DFT results

- CaMg₃Zn intermetallic (P2₁/m): r2SCAN meta-GGA volume 24.5 Å³ per atom
- V₄Cr₃Mo₂ intermetallic (Cm): vdW-DF2 volume 14.0 Å³ per atom
- BaPd₂Al₅ intermetallic (Immm): r2SCAN meta-GGA volume 19.8 Å³ per atom
- barium strontium bismuth sulfide BaSr₃Bi₂S (I4mm): GGA-PBEsol volume 37.8 Å³ per atom